Simulation summary

Fe6AlSi (space group P4/mmm) by DFT (r2SCAN) -> elastic constant C11 196 GPa, elastic constant C12 150 GPa, elastic constant C13 145 GPa, elastic constant C33 207 GPa, elastic constant C44 128 GPa, elastic constant C66 133 GPa
Sn₄SbTe₇ (space group #164) by r2SCAN+rVV10 -> unscreened free-electron (Drude) plasma energy 2.57 eV, minimum Drude plasma frequency over polarization directions 2.13 eV, position of the lowest plasmon resonance 15.59 eV, total solar absorptance of an opaque surface 45 %, luminous transmittance T_lum for a 10 nm thin film 15 %, hyperbolic spectral bandwidth Δ(ħω) 0.00 eV
MnLaO₄ (space group #14) by r2SCAN+U -> Mn–O nearest-neighbor distance 1.68 angstrom, La–O nearest-neighbor distance 2.50 angstrom
Zn₂CuZr₂ (space group #12) by DFT (r2SCAN) -> atomic volume 17.3 Å3/atom
CoW₂ (space group #140) by DFT (r2SCAN) -> R at λ = 450 nm 55 %, R at λ = 550 nm 57 %, R at λ = 633 nm 58 %, R at λ = 650 nm 58 %
Pd₅Sc₆Ge (space group #10) by DFT (r2SCAN) -> real part of the dielectric constant at a wavelength of 633 nm -4.1, imaginary relative permittivity (2nk) at 633 nm 7.1
α-Zn₃BO₇P by DFT (r2SCAN) -> splitting of the top two valence bands 0.07 eV
defect stannite Ga₂ZnS₄ by DFT (r2SCAN) -> abs(CQ) for Ga 1.94 MHz, highest pure quadrupole resonance frequency of gallium 0.972 MHz, electric field gradient Vzz at S -10.6 ×10²¹ V/m², S-site field-gradient asymmetry parameter 0.47, abs(CQ) for S 17.8 MHz, highest pure quadrupole resonance frequency of sulfur 9.24 MHz